Calculated properties

r2SCAN+rVV10 on rescaled rev-vdW-DF2 geometries run on Mo(100) slab with a single F-for-Mo substitution at 4.6 Å depth, relaxed F position: off-site (remark: the same calculation in rev-vdW-DF2 missed its lab check on pure metals) finished: substitution energy (F taken from gaseous HF minus ½ H2, Mo returned to solid Mo) = 4.14 eV
PBEsol ΔSCF on r2SCAN+rVV10 geometries run on bare amorphous InGaZnO4, C atom (in C6H18N3Ti; bonded to 3 H and N; one of 6 alike) of reacted Ti(NMe2)4 (split into C6H18N3Ti (on O and Zn) and C2H6N (on Ga)), coverage 0.86 per nm² (remark: not checked against measurements; one small patch, and a learned potential made the glass; other products may be lower) finished: core-level C 1s binding-energy shift (relative to C bonded to 3 H and N in gaseous Ti(NMe2)4) = 0.82 eV
ωB97M-V/SMD//B3LYP-D4 run on second transition state for cleavage of the Si–N bond in the SiCN cluster model Si(NH2)3-N(CH3)SiH3 by HF2⁻ in water, 3 further explicit waters, etchant at 1 mol/L, associative path; at this point: H transfer finished: Si-N Wiberg bond order (bond to the leaving group) = 0.48, intrinsic atomic orbital charge on the central Si = 1.76 e, intrinsic atomic orbital charge on the leaving N = -0.88 e
PBEsol on rescaled r2SCAN geometries run on Si (space group Fd-3m), cleavage on the (110) plane, cut between atomic planes 1.92 Å apart (remark: not checked against measurements) finished: relaxed work of separation (both faces together, in the 1×1 cell) = 3.22 J/m², rigid work of separation (both faces together, unrelaxed) = 3.89 J/m², peak traction (in rigid separation, estimated at r2SCAN's peak opening) = 24.4 GPa
transition-state theory on HSE06-D3(BJ)//r2SCAN+rVV10 run on amorphous WO3 with 4.1 OH/nm² (model of the native oxide on W), reaction O-H* + HfCp(NMe2)3 → O-Hf(C5H5)(NMe2)2* + HNMe2 (HfCp(NMe2)3 = (cyclopentadienyl)tris(dimethylamido)hafnium), in-plane cell area 1.46 nm², pressure of the gas 10 Pa (remark: r2SCAN+rVV10 missed its lab check on sticking probabilities; an upper limit; no saddle was found; one patch of a glass that a learned potential made) finished: log10 of the net rate per site in s⁻¹, ignoring competing reactions (150 °C) = 4.1, log10 of the net rate per site in s⁻¹, ignoring competing reactions (250 °C) = 4.1, log10 of the net rate per site in s⁻¹, ignoring competing reactions (350 °C) = 4.0, log10 of the net rate per site in s⁻¹, ignoring competing reactions (450 °C) = 4.0
HSE06 on r2SCAN+rVV10 geometries run on unsupported 6-cation-layer (001) slab cleaved from ferroelectric o-HfO2 (Pca21), polar axis c, with 1 × (3 O replaced by 2 N) on each face per 26 Å² cell, faces named by its polarization as cut (remark: not checked against measurements; the film left that phase as it relaxed, and what it became depends on the search) finished: excess energy per surface area (mean of both faces, relative to the crystal and free NH3 and H2O at 0 K) = 4.592 J/m², energy relative to the bulk monoclinic (P21/c) phase and free NH3 and H2O at 0 K = 1324.1 meV per cation, vacuum level at the polarization's positive face minus that at its negative face = 1.44 eV
HSE06-D3(BJ)//r2SCAN+rVV10 run on amorphous Si3N4, surface groups: 4.3 NH2/nm² + 4.3 NH/nm², reaction [C2H2N3]* + MoCl5 → Cl* + [C2H2N3]MoCl4 at a full inhibitor layer of 1,2,4-triazole (bound by triazole + NH2* → C2H2N3* + NH3; 3.4 per nm²), less one molecule per cell,, cell footprint 1.16 nm² (remark: not checked against measurements; its edge-sharing tetrahedra may be unusually reactive; one patch of a glass that a learned potential made; the slab has a lower form) finished: transition-state energy (relative to the separated reactants) = 0.30 eV, activation barrier (from the adsorbed state) = 1.99 eV, reaction energy (from the separated reactants to the adsorbed products) = -0.69 eV, reaction energy (from the separated reactants to the separated products) = 0.22 eV
harmonic transition-state theory on rev-vdW-DF2 run on CCHCHCHCHC* + O* → CCHCHCCHC* + OH* on Rh(111) (remark: this method missed its lab check on barriers) finished: log10 of the forward rate constant in s⁻¹ (200 °C, per site at unit coverages) = 0.7, log10 of the forward rate constant in s⁻¹ (300 °C, per site at unit coverages) = 3.0, log10 of the forward rate constant in s⁻¹ (400 °C, per site at unit coverages) = 4.6, log10 of the backward rate constant in s⁻¹ (300 °C, per site at unit coverages) = 5.8
ωB97M-V//ωB97X-D3(BJ) run on ZrI⁻ formation by gas-phase elimination of atomic Cl from ZrClI⁻ (remark: not checked against measurements; a ground state's spin is unsure) finished: dissociation energy at 0 K = 5.73 eV
transition-state theory on ωB97M(2)//PBE0-D3(BJ) run on the gas-phase reaction TiHI3 → TiI2 + HI (remark: not checked against measurements; the functionals disagree widely; the products need a change of spin) finished: log10 of the high-pressure rate constant in s⁻¹ (200 °C) = -9.5, log10 of the high-pressure rate constant in s⁻¹ (300 °C) = -5.3, log10 of the high-pressure rate constant in s⁻¹ (400 °C) = -2.4
DFT-r2SCAN run on polar orthorhombic (Pca21) Hf0.5Zr0.5O2 with La on 6.25% of the cation sites and compensating vacancies on 1.56% of the O sites, clamped to the polar phase's (111) plane at -3% biaxial strain, in its own lowest orientation, one quasi-random Hf15Zr15La2O63 cell (remark: not checked against measurements) finished: shortest edge of the pseudocubic cell = 5.054 Å, middle edge of the pseudocubic cell = 5.095 Å, longest edge of the pseudocubic cell = 5.232 Å
DFT-r2SCAN run on paratellurite (tellurium(IV) oxide), C substituting for Te (remark: this charge state isn't settled) finished: distance from the C atom to its nearest neighbour, O (charge +2) = 1.25 Å, displacement of the C atom from the lattice site (charge +2) = 0.57 Å, distance from the C atom to its nearest neighbour, O (charge 0) = 1.25 Å, displacement of the C atom from the lattice site (charge 0) = 1.31 Å, distance from the C atom to its nearest neighbour, O (charge -2) = 1.24 Å, displacement of the C atom from the lattice site (charge -2) = 1.25 Å